LAK run on FePdPt2 (P4/mmm), +1.5% uniaxial strain along [110], other dimensions held finished: magnetic moment = 1.20 μB/atom
HSE06+D3(BJ) run on Bi3SbS4Br4 (P1) finished: theoretical band gap = 2.04 eV
DFT (PBEsol) run on In3GaP3As (#38), under biaxial strain of +1% in the (001) plane finished: theoretical band gap = 0.35 eV
DFT (PBEsol) run on Cr5W (C2/m) finished: ρ_calc = 10.25 g/cm³, avg. NN distance rNN = 2.459 angstrom, length of lattice vector a = 9.098 angstrom, cell length b = 2.887 angstrom, lattice parameter c = 5.770 angstrom, β (conventional cell) = 108.3 °
HISS run on V3C2N (Immm) finished: incompressibility = 363 GPa
DFT-LDA run on AgGaTe2 (#156) (remark: doubtful: it includes the strain energy of another functional's geometry) finished: formation energy per atom = 0.08 eV per atom; vs experimental value: AgGaTe2 (I-42d): formation enthalpy = -140.2 kJ/mol
DFT (PBEsol) run on LaAgCu4 (F-43m) finished: electronic density of states near the Fermi level (within about 0.2 eV) = 0.509 states/eV per atom, GH = 38.12 GPa, VRH Young's modulus = 102.8 GPa, c11 = 164.3 GPa, c12 = 87.00 GPa, c44 = 37.76 GPa
DFT (PBEsol) run on YCu2Sn (#225) finished: incompressibility = 100 GPa
r2SCAN meta-GGA run on ZrS (P4/nmm), +2% biaxial strain in the (001) plane, other dimensions held finished: theoretical band gap = 0.00 eV; vs experimental value: unstrained ZrS (NaCl type, Fm-3m): band gap = 0 eV (a metal, no gap)
optB88-vdW run on InCuSb2 (Cmmm) (remark: doubtful) finished: ⟨vF⟩ = 7.934 10⁵ m/s
r²SCAN+D3(BJ)-ATM run on KRbH2F4 (#97), at a pressure of 4 GPa finished: atomic volume = 12.9 A^3/atom
PBEsol+D3(BJ) run on Al2BP3 (I-4m2), +2.25% shear strain between [001] and [110] finished: E_strained − E_unstrained = 1.765 meV atom⁻¹, stress in shear = 1.494 GPa
TM run on In2Sb (#194) finished: electronic density of states near the Fermi level (within about 0.4 eV) = 0.364 states/eV per atom
SevenNet-l3i5 (machine-learned potential) run on Cu3Hg2In3Te8 (#81) finished: formation energy per atom = -0.26 eV per atom
r2SCAN meta-GGA run on Ag4Au2TaNbS8 (#115) finished: atomic volume = 27.3 A^3/atom
DFT (PBEsol) run on La2YO3 (#164) finished: electronic density of states near the Fermi level (within about 0.2 eV) = 0.454 states/eV per atom, GH = 78.34 GPa, VRH Young's modulus = 198.7 GPa, c11 = 242.4 GPa, c12 = 71.82 GPa, c13 = 113.3 GPa
HISS run on Pb2TiSe2S2 (#42) finished: atomic volume = 30.4 A^3/atom
DFT-LDA run on ScZr2MgN (#123), under biaxial strain of +2.4% in the (001) plane finished: atomic volume = 18.1 A^3/atom
HSE06 hybrid DFT run on GaPV2O8 (#12) finished: magnetic moment = 0.17 μB/atom
r²SCAN+D3(BJ) run on SnTe2 (#166) finished: ρ_calc = 6.573 g/cm³, avg. NN distance rNN = 2.973 angstrom, length of lattice vector a = 4.183 angstrom, lattice parameter c = 37.41 angstrom, average of the 6 shortest interatomic distances from the Sn site = 2.974 angstrom
HSE06 hybrid DFT run on B3AlN2As2 (#8) finished: softest optical mode frequency at q = 0 (negative if unstable) = -253.8 cm^-1
MACE-MPA-0 (machine-learned potential) run on Cu5Al (#65), lattice parameters set to Ni5Al values (remark: without LO-TO splitting) finished: highest Γ-point phonon frequency = 344 cm^-1
DFT-LDA run on SnSi3Ge2N8 (#6) finished: formation energy per atom = -0.83 eV per atom
WC run on ordered Mg0.5Hg0.5S (#115), under uniaxial strain of -3% in the [100] direction, other dimensions fixed finished: E_strained − E_unstrained = 6.452 meV atom⁻¹, σ_uniaxial (tensile > 0) = -2.713 GPa
SCAN+rVV10 run on Be4TeO3 (P-43m) (remark: doubtful: the cell and its end members may not have kept one structure) finished: formation energy referenced to the F-43m phases of BeTe and BeO = 803.2 meV atom⁻¹
v2-sregTM run on ordered Eu5Mg0.5Cd0.5 (#139) finished: theoretical band gap = 0.00 eV
r2SCAN meta-GGA run on Ta2WB6 (#166) finished: ρ_calc = 12.49 g/cm³, avg. NN distance rNN = 1.955 angstrom, length of lattice vector a = 5.291 angstrom, lattice parameter c = 10.04 angstrom, average of the 12 shortest interatomic distances from the Ta site = 2.435 angstrom
HSE06 hybrid DFT run on Ti2Ge (P-62m) finished: theoretical band gap = 0.00 eV
PBEsol+D3(BJ) run on MgZnSSe (#25) finished: atomic volume = 22.0 A^3/atom
rVV10 run on AsOF (#33) (remark: doubtful: it relaxed to a cell whose proportions differ from the given one's by over 8%) finished: atomic volume = 16.5 A^3/atom
DFT (PBEsol) run on Ag3Pd (#139), lattice parameters set to Ag3Cu values finished: electronic density of states near the Fermi level (within about 0.2 eV) = 0.288 states/eV per atom, ⟨vF⟩ = 10.44 10⁵ m/s
r2SCAN meta-GGA run on TiHfC2 (R-3m), on the lattice of TiVC2 finished: c-axis resistivity scaling figure of merit (ρ0λ) = 22.74 10⁻¹⁶ Ω m²